Within r²SCAN, monoclinic Zr2CuIn3 in Cm is found to have an unscreened Drude ħω_p of 2.35 eV, a minimum unscreened ħω_p over polarizations of 1.86 eV, a lowest volume plasmon energy E_p of 13.77 eV, an absorptance averaged over the solar spectrum in the opaque limit of 48 %, a visible light transmission (VLT) through a 10 nm film of 27 % and a spectral width of the indefinite-permittivity range of 0.00 eV.

Within r²SCAN, tetragonal Ag4SbSe5 in I4/m is found to have a mean Bader effective charge Q_B of Ag of 0.42 e, a mean Bader effective charge Q_B of Sb of 1.08 e and a mean Bader effective charge Q_B of Se of -0.55 e.

Within r²SCAN, orthorhombic CsVO2(SO4) in Pbcm is found to have an energy above hull (E_hull) of 0.0 meV atom⁻¹, a cohesive energy (E_coh) of 4.92 eV/atom and a ρ of 3.52 g/cm3.

Within r²SCAN, CoRu3 in Pmmn is found to have a maximum spin moment within an atomic sphere of 1.49 Bohr magnetons.

TaCo2B2 in I4/mmm was studied in r²SCAN, where its ε_2 at 0.5 eV excluding the intraband (Drude) term equals 61, its ε_2 at 0.75 eV excluding the intraband (Drude) term equals 32, its ε_2 at 1 eV excluding the intraband (Drude) term equals 24, its ε_2 at 1.25 eV excluding the intraband (Drude) term equals 27, its ε_2 at 1.5 eV excluding the intraband (Drude) term equals 24 and its ε_2 at 2 eV excluding the intraband (Drude) term equals 22.

Within r2SCAN+rVV10, tetragonal Cs4SnS4 in P4_2/nmc is found to have a minimum Sn–S interatomic distance of 2.40 Å and a minimum Cs–S interatomic distance of 3.49 Å.

Within r2SCAN+rVV10, rhombohedral Mg3Al2Se6 in R3 is found to have a shear modulus G of 17.1 GPa, a Young's modulus E of 44.6 GPa, a transverse contraction ratio of 0.30, a ρ of 3.48 g/cm3, a bulk modulus of elasticity of 37.1 GPa and a universal anisotropy of 0.15.

AgZr2(PO4)3 in R-3c was studied in r2SCAN shifted to the HSE06 gap, where its refractive index for 589 nm light polarised normal to the c axis equals 1.70 and its refractive index along the c axis at 589 nm equals 1.73.

Within r²SCAN, monoclinic glycine sodium nitrate in Cc is found to have a hole effective mass along c of 2.6 m₀ and a b-axis hole effective mass of 2.7 m₀.

Within r²SCAN, the 99Ru Mössbauer parameters of orthorhombic Ta3Ru5 in Pbam is found to have a site-averaged isomer shift δ_IS (rel. to Ru metal) of -0.08 mm/s.

tetragonal Hf4ZrMnSb2 in I4/mcm was studied in r²SCAN, where its average volume per atom equals 20.8 Å^3/atom.

Within r²SCAN, Ti3FeCo2 in P-3m1 is found to have a net magnetic moment μ of 0.30 μB per atom.

hexagonal TiNb2AlB8 in P6/mmm was studied in r²SCAN, where its mean Bader effective charge Q_B of Ti equals 1.52 e, its mean Bader effective charge Q_B of Nb equals 1.37 e, its mean Bader effective charge Q_B of Al equals 2.35 e and its mean Bader effective charge Q_B of B equals -0.83 e.

NaNi4(PO4)3 in Pnnm was studied in r2SCAN+U shifted to the HSE06 gap, where its refractive index n along [100] at λ = 589 nm equals 1.73, its index of refraction along b at a wavelength of 589 nm equals 1.71 and its refractive index along the c axis at 589 nm equals 1.72.

Within r2SCAN shifted to the HSE06 gap, rhombohedral strontium orthotellurate in R-3 is found to have a refractive index extrapolated to infinite wavelength of 1.81, an optical permittivity ε_opt of 3.27, an index of refraction n for 589 nm light of 1.83, a birefringence in the long-wavelength limit of 0.017, a birefringence value (Δn) at λ = 589 nm of 0.017 and an Abbe coefficient of 50.

PdAg2Zn3 in Cmmm was studied in r²SCAN, where its electronic DOS at the Fermi energy equals 0.27 per eV per atom.

trigonal Ba4Te2I3 in P-3m1 was studied in r2SCAN+rVV10, where its formation enthalpy equals -1.96 eV/atom.

Li4Ho3TmS8 in R-3m was studied in r²SCAN, where its minimum Tm–S interatomic distance equals 2.70 Å, its minimum Ho–S interatomic distance equals 2.71 Å and its minimum Li–S interatomic distance equals 2.72 Å.

Within r2SCAN+rVV10 shifted to the HSE06 gap, triclinic C18H24CuN2O16S2 in P-1 is found to have a refractive index n at 47° from [010] (λ = 589 nm) of 1.53, a n (λ = 589 nm, E at 35° to c) of 1.71 and a refractive index n at 44° from [010] (λ = 589 nm) of 1.74.

monoclinic Tl2AcPu3O12 in C2/m was studied in r2SCAN+U, where its average volume per atom equals 17.2 Å^3/atom.

Within r²SCAN, Sc6Si5 in Ibam is found to have a mean Bader atomic volume of scandium of 11.6 Å3 and a mean Bader atomic volume of silicon of 27.7 Å3.

orthorhombic Y6Cu5 in Immm was studied in r²SCAN, where its mean Bader effective charge Q_B of Y equals 1.42 e and its mean Bader effective charge Q_B of Cu equals -1.71 e.

Ba3SrMg in C2/m was studied in r²SCAN, where its minimum Ba–Mg interatomic distance equals 3.71 Å and its minimum Ba–Sr interatomic distance equals 4.32 Å.

Within r²SCAN, monoclinic AgRhF5 in C2/c is found to have an electronic DOS at the Fermi energy of 0.31 per eV per atom.